Calculated properties

[B2GP-PLYP-D3(BJ)//ωB97X-D3(BJ)] the gas-phase dissociation ZnMe(tBu) → ZnMe + tBu (remark: not checked against measurements): bond dissociation energy at 0 K = 2.53 eV
[ωB97X-D3(BJ)] gaseous InMe2Br, name: bromodimethylindium: In-C distance (center to ligand) = 2.128 Å, In-Br distance = 2.491 Å, Br-In-C angle = 111 degrees, C-In-C angle = 138 degrees
[PBE0-D3(BJ)//ωB97X-D3(BJ)] removal of one fluorine atom from an isolated CFCl2Br molecule to leave CCl2Br (remark: not checked against measurements): bond dissociation energy at 0 K = 4.30 eV
[DFT-r2SCAN] amorphous In-Zn-O with In:Zn = 5:1, O atom (bonded to 3 In and 1 Zn; 2.81 Å from the defect) (the lower in shift of 2 such) at an O vacancy holding one H (charge +1; as H on metal; the missing O was bonded to 4 In; nearest metals In at 2.2 Å, In at 2.3 Å, In at 2.5 Å, In at 2.7 Å and Zn at 2.9 Å) (remark: not checked against measurements; a learned potential made the glass; without the cell's charged background, about 0.2 eV higher per unit of positive charge; with the core hole its sign may differ): initial-state O 1s binding-energy shift (relative to its element's mean in the defect-free film) = 0.13 eV, initial-state O 1s binding-energy shift (relative to the same atom without the defect) = 0.16 eV
[LAK with a full core hole on r2SCAN geometries] amorphous mixed oxide of indium, gallium and zinc in the atomic proportions 1:1:4, O atom (neighbours Zn at 1.97 Å (which has 4 O), Zn at 1.99 Å (4 O), Zn at 2.01 Å (4 O), Zn at 2.03 Å (4 O)), pristine, quenched model 3, 1 eV broadening, energies calibrated against the measured ZnO peak (remark: such values missed their lab check; a learned potential made the glass): onset of the O K-edge absorption (where the cross-section reaches 0.25 Mb) = 531.91 eV, centroid of the O K-edge absorption (over 528 to 548 eV) = 538.51 eV, peak energy of the O K-edge absorption (1st of 2 peaks) = 537.1 eV, peak energy of the O K-edge absorption (2nd of 2 peaks) = 545.5 eV
[transition-state theory with Eckart tunneling on ωB97M-V//ωB97X-D3(BJ)] protonolysis reaction TaI5(g) + N2H4(g) → Ta(NH2NH)I4(g) + HI(g) (remark: this method missed its lab check on rates; overstated, as the saddle lies below the reactants): log10 of the rate constant in cm³ molecule⁻¹ s⁻¹ (100 °C, high-pressure limit) = -9.9, log10 of the rate constant in cm³ molecule⁻¹ s⁻¹ (200 °C, high-pressure limit) = -11.0, log10 of the rate constant in cm³ molecule⁻¹ s⁻¹ (300 °C, high-pressure limit) = -11.8, log10 of the rate constant in cm³ molecule⁻¹ s⁻¹ (400 °C, high-pressure limit) = -12.3
[DFT-PBEsol] La on Al's site in a stack of amorphous Al2O3 between TaN(001) electrodes with 4.8 more O per nm², 2.6 Å from the outermost electrode plane at interface 1, site bonded to 4 O, 8.0×10¹³ cm⁻² (remark: one site in one model): number of Bader electrons that the electrode gains from the defect = 0.06, Bader charge of the La atom = 2.04 e
[rev-vdW-DF2] Pt_Mo defect 1.4 Å below the Mo(100) surface: height of Pt above the clean surface's top atoms = -1.11 Å, displacement of Pt from the lattice site = 0.34 Å, distance from Pt to the nearest Mo = 2.74 Å, Bader charge of Pt = -1.12 e, largest displacement of a host atom = 0.43 Å